Hg2Cd2MgS5 in I-4m2 was studied in LDA, where its hole mass (harmonic mean over directions) equals 0.234 m_e.
Within optB88-vdW, wurtzite-stannite ZnAg2SiS4 is found to have a hole mass (harmonic mean over directions) of 0.998 m_e.
A sheet of Hf3Zr2S2Se8 in Cm (2 layers) was studied in r2SCAN+D3(BJ), where its hole mass (harmonic mean over directions) equals 0.211 m_e.
Within PBEsol, Cd2BeMg3Se6 in P1 is found to have a hole mass (harmonic mean over directions) of 0.454 m_e and an energy of mixing from Be2CdSe3 and Mg2CdSe3 in the Cc structure of 13.43 meV/atom.
Within r2SCAN+D3(BJ), a free-standing 2D crystal of SnCu2Cl6 in R3 (2 layers) is found to have a hole mass (harmonic mean over directions) of 1.760 m_e.
Within r2SCAN, Cu2LiKCl4 in I222 is found to have a hole mass (harmonic mean over directions) of 1.262 m_e.
SnZrS4 in C2/m was studied in HSE06+D3(BJ) (remark: doubtful: differences from other cells or methods may come from unequal k-meshes, smearings or other settings), where its hole mass (harmonic mean over directions) equals 0.742 m_e.
RuOs2P12 in P-1 was studied in PBEsol (remark: doubtful), where its hole mass (harmonic mean over directions) equals 0.525 m_e.
Within PBEsol, SnBiO2Br in Fmm2 is found to have a hole mass (harmonic mean over directions) of 1.530 m_e.
CuNaRbAs in P21/m was studied in PBEsol (remark: doubtful), where its hole mass (harmonic mean over directions) equals 0.544 m_e.
Al4CdAsP3S in Pm was studied in MS0, where its hole mass (harmonic mean over directions) equals 0.452 m_e and its median energy of the optical transitions equals 5.575 eV.
Within WC, LiBaBi in P4/nmm is found to have a hole mass (harmonic mean over directions) of 0.149 m_e.
Ga2Sc5N7 in C2/m was studied in PBEsol, where its hole mass (harmonic mean over directions) equals 0.428 m_e, its shear modulus (Hill average) equals 138.3 GPa, its Young's modulus (Hill average) equals 340.3 GPa, its Poisson's ratio (Hill average) equals 0.230 and its longitudinal speed of sound in a polycrystal equals 8.787 km/s.
Within r2SCAN+rVV10, AuK2I2Br3 in P1 (remark: doubtful) is found to have a hole mass (harmonic mean over directions) of 0.293 m_e.
Within PBEsol, BiSc3S6 in P21/m is found to have a hole mass (harmonic mean over directions) of 0.705 m_e, a shear modulus (Hill average) of 37.69 GPa, a Young's modulus (Hill average) of 97.67 GPa, a Poisson's ratio (Hill average) of 0.296 and a longitudinal speed of sound in a polycrystal of 5.433 km/s.
Within LDA, OsRuTe4 in P2/m is found to have a hole mass (harmonic mean over directions) of 0.424 m_e.